Compound, Space group, Case, Theory, Remark, Result
InGaZnO4, P2/m, "substitutional Re on the Ga site (Re_Ga), with its cations ordered, net spin 2 μB at charge +2 and 3 μB at charge +1", HSE06, -, configuration-coordinate difference ΔQ between the q = +2 and q = +1 equilibrium geometries 3.83 amu^½ Å; maximum atomic displacement between charge states +2 and +1 0.21 angstrom
4H-SiC, P63mc, "Cd on Si's site, on the hexagonal site of Si, net spin 2 μB at charge 0 and 1 μB at charge -1", HISS, -, configuration-coordinate difference ΔQ between the q = 0 and q = -1 equilibrium geometries 1.00 amu^½ Å; maximum atomic displacement between charge states 0 and -1 0.06 angstrom
Ge, -, "Ag on a lattice site (Ag_Ge), net spin 2 μB at charge -1 and 1 μB at charge -2", DD-r²SCAN, the spin is unsure, configuration-coordinate difference ΔQ between the q = -1 and q = -2 equilibrium geometries 2.25 amu^½ Å; maximum atomic displacement between charge states -1 and -2 0.08 angstrom
H interstitial at the interface of coherently strained Si0.5Ge0.5 on Si(001), -, "6.8 Å into the Si from interface 1, bonded to 2 Si at charge +1, bonded to 1 Si at charge -1", HSE06, one site in one model; this method missed its lab check; includes rebonding, configuration-coordinate difference ΔQ between the +1 and -1 charge states 4.8 amu^½ Å
β-Si3N4, -, "substitutional As on the N site (As_N), on the N site with 3 Si neighbours at a mean 1.74 Å, net spin 1 μB at charge -1 and 0 μB at charge -2, in a metastable form at charge -1", HISS, one charge is never the lowest (negative U), configuration-coordinate difference ΔQ between the q = -1 and q = -2 equilibrium geometries 2.20 amu^½ Å; maximum atomic displacement between charge states -1 and -2 0.33 angstrom
hydrogen interstitial near the heterointerface of an amorphous HfO2 film on amorphous SiO2, -, "2.1 Å into the amorphous SiO2 from interface 1, bonded to 1 O at charge +1, bonded to 1 Hf + 1 Si at charge -1", HSE06, one site in one model; not converged with the cell's size; its depth differs with its charge; this method missed its lab check; includes rebonding, configuration-coordinate difference ΔQ between the +1 and -1 charge states 17.1 amu^½ Å
monoclinic HfO2, -, "F–vacancy complex (F_O–V_O), on the O site with 4 Hf neighbours at a mean 2.20 Å and the O site with 3 Hf neighbours at a mean 2.08 Å, net spin 1 μB at charge 0 and 0 μB at charge -1", HSE06, -, configuration-coordinate difference ΔQ between the q = 0 and q = -1 equilibrium geometries 2.10 amu^½ Å; maximum atomic displacement between charge states 0 and -1 0.09 angstrom
α-quartz SiO2, P3221, "Pd on Si's site, net spin 1 μB at charge +1 and 2 μB at charge 0", DD-r²SCAN, the spin is unsure; a lower state was found, configuration-coordinate difference ΔQ between the q = +1 and q = 0 equilibrium geometries 2.38 amu^½ Å; maximum atomic displacement between charge states +1 and 0 0.16 angstrom
α-Al2O3, R-3c, "Ga on Al's site, net spin 1 μB at charge -1 and 0 μB at charge -2", HISS, one charge is never the lowest (negative U), configuration-coordinate difference ΔQ between the q = -1 and q = -2 equilibrium geometries 2.72 amu^½ Å; maximum atomic displacement between charge states -1 and -2 0.25 angstrom
AlN, -, "substitutional Hg on the Al site (Hg_Al), net spin 1 μB at charge 0 and 0 μB at charge -1", DD-r²SCAN, -, configuration-coordinate difference ΔQ between the q = 0 and q = -1 equilibrium geometries 2.26 amu^½ Å; maximum atomic displacement between charge states 0 and -1 0.14 angstrom
GaN, -, "Si–vacancy complex (Si_Ga–V_N), net spin 1 μB at charge +3 and 0 μB at charge +2, in a metastable form at charge +3", HISS, one charge is never the lowest (negative U); the pair isn't bound at some charges, configuration-coordinate difference ΔQ between the q = +3 and q = +2 equilibrium geometries 3.02 amu^½ Å; maximum atomic displacement between charge states +3 and +2 0.30 angstrom
ordered Hf0.5Zr0.5O2, Pc, "substitutional W on the Hf site (W_Hf), net spin 2 μB at charge -2 and 1 μB at charge -3", HISS, one charge is never the lowest (negative U), configuration-coordinate difference ΔQ between the q = -2 and q = -3 equilibrium geometries 7.98 amu^½ Å; maximum atomic displacement between charge states -2 and -3 0.47 angstrom